Task: estimate the r2SCAN result for Sr2Pt3AlSi4 (P-4m2).
Answer: elastic constant C11 190 GPa, elastic constant C12 63.3 GPa, elastic constant C13 91.9 GPa, elastic constant C33 189 GPa, elastic constant C44 58.3 GPa and elastic constant C66 33.9 GPa

Q: What does r2SCAN+rVV10 give for Cs4SeS (#123)?
A: The elastic constant C11 is 22.5 GPa, the elastic constant C12 is 13.1 GPa, the elastic constant C13 is 10.8 GPa, the elastic constant C33 is 25.7 GPa, the elastic constant C44 is 4.6 GPa and the elastic constant C66 is 7.2 GPa.

Task: estimate the r2SCAN result for ZnIn (Pm-3m) (remark: elastically unstable).
Answer: elastic constant C11 43.0 GPa, elastic constant C12 54.9 GPa and elastic constant C44 -1.4 GPa

Task: estimate the r2SCAN result for Mg2Hg (#62).
Answer: elastic constant C11 64.2 GPa, elastic constant C12 40.1 GPa, elastic constant C13 33.7 GPa, elastic constant C22 97.8 GPa, elastic constant C23 41.1 GPa and elastic constant C33 84.7 GPa

Q: What does r2SCAN+U give for Ca3CoNb2O9 (#14)?
A: The elastic constant C44 is 68.7 GPa, the elastic constant C55 is 76.0 GPa, the elastic constant C66 is 75.1 GPa, the elastic constant C15 is 6.0 GPa, the elastic constant C25 is 4.9 GPa and the elastic constant C35 is -1.7 GPa.

Task: estimate the r2SCAN+rVV10 result for C12H12CdN4O5S (P-1).
Answer: elastic constant C11 18.3 GPa, elastic constant C12 11.9 GPa, elastic constant C13 11.0 GPa, elastic constant C22 55.9 GPa, elastic constant C23 8.7 GPa and elastic constant C33 17.5 GPa

Q: What does r2SCAN give for Sr2Ag3Zn4Sn (P-4m2)?
A: The elastic constant C11 is 82.8 GPa, the elastic constant C12 is 32.4 GPa, the elastic constant C13 is 53.3 GPa, the elastic constant C33 is 80.4 GPa, the elastic constant C44 is 15.6 GPa and the elastic constant C66 is 10.7 GPa.

Q: What does r2SCAN+U give for CsMoO(P2O7) (P21/c)?
A: The elastic constant C11 is 88.7 GPa, the elastic constant C12 is 16.5 GPa, the elastic constant C13 is 23.9 GPa, the elastic constant C22 is 47.9 GPa, the elastic constant C23 is 34.0 GPa and the elastic constant C33 is 67.0 GPa.

Q: What does r2SCAN give for Sr9In4 (#87)?
A: The elastic constant C16 is -1.6 GPa.

Q: What does r2SCAN give for La3Ag2In4 (C2/m)?
A: The elastic constant C11 is 106 GPa, the elastic constant C12 is 45.0 GPa, the elastic constant C13 is 30.8 GPa, the elastic constant C22 is 117 GPa, the elastic constant C23 is 38.2 GPa and the elastic constant C33 is 98.4 GPa.

Q: What does r2SCAN+rVV10 give for C22H16N2 (#2)?
A: The elastic constant C44 is 8.0 GPa, the elastic constant C55 is 8.9 GPa, the elastic constant C66 is 21.5 GPa, the elastic constant C14 is -6.2 GPa, the elastic constant C15 is 5.9 GPa and the elastic constant C16 is -14.2 GPa.

Task: estimate the r2SCAN result for BaSrAl4O8 (#44).
Answer: elastic constant C44 56.2 GPa, elastic constant C55 50.2 GPa and elastic constant C66 49.5 GPa

Task: estimate the r2SCAN+U result for Rb2CeMnO4 (P2/m).
Answer: elastic constant C46 -5.1 GPa

Task: estimate the r2SCAN+rVV10 result for PbSe (I4/mmm) (remark: elastically unstable).
Answer: elastic constant C11 80.7 GPa, elastic constant C12 46.4 GPa, elastic constant C13 1.9 GPa, elastic constant C33 42.1 GPa, elastic constant C44 -10.0 GPa and elastic constant C66 58.2 GPa

Task: estimate the r2SCAN result for LaScGe3 (#194).
Answer: elastic constant C11 166 GPa, elastic constant C12 56.9 GPa, elastic constant C13 43.0 GPa, elastic constant C33 118 GPa and elastic constant C44 43.8 GPa

Task: estimate the r2SCAN+U result for Sr3CoRuO6 (#15).
Answer: elastic constant C46 -5.1 GPa

Task: estimate the r2SCAN+rVV10 result for Cs2HgSe2 (#55).
Answer: elastic constant C44 11.9 GPa, elastic constant C55 5.1 GPa and elastic constant C66 5.9 GPa

Task: estimate the r2SCAN+rVV10 result for AuSnPSe3 (#2).
Answer: elastic constant C45 0.3 GPa, elastic constant C46 -1.0 GPa and elastic constant C56 -3.9 GPa

Q: What does r2SCAN give for Mg3Cu2Zn7 (#166)?
A: The elastic constant C11 is 155 GPa, the elastic constant C12 is 52.9 GPa, the elastic constant C13 is 44.3 GPa, the elastic constant C33 is 178 GPa, the elastic constant C44 is 52.7 GPa and the elastic constant C14 is 6.5 GPa.

Task: estimate the r2SCAN result for Pr4N2Se3 (#15).
Answer: elastic constant C44 31.6 GPa, elastic constant C55 39.2 GPa, elastic constant C66 34.2 GPa, elastic constant C15 -3.5 GPa, elastic constant C25 12.2 GPa and elastic constant C35 10.8 GPa

Task: estimate the r2SCAN+rVV10 result for BaYbCdSb2 (#36).
Answer: elastic constant C44 17.4 GPa, elastic constant C55 26.9 GPa and elastic constant C66 39.0 GPa

Task: estimate the r2SCAN+rVV10 result for C4H7CdIN2OS2 (#14).
Answer: elastic constant C44 7.6 GPa, elastic constant C55 5.7 GPa, elastic constant C66 7.2 GPa, elastic constant C15 0.3 GPa, elastic constant C25 -1.7 GPa and elastic constant C35 -1.4 GPa

Q: What does r2SCAN give for MgGaAlF6 (#149)?
A: The elastic constant C11 is 100 GPa, the elastic constant C12 is 49.9 GPa, the elastic constant C13 is 26.5 GPa, the elastic constant C33 is 45.8 GPa, the elastic constant C44 is 10.4 GPa and the elastic constant C15 is 3.6 GPa.

Task: estimate the r2SCAN result for Pu2C3-type Yb2C3.
Answer: elastic constant C11 205 GPa, elastic constant C12 42.0 GPa and elastic constant C44 53.8 GPa